DFT results

## 3C-SiC
PET-OMat-S (machine-learned potential) results
energy relative to the R3m phase: -4.25 meV per atom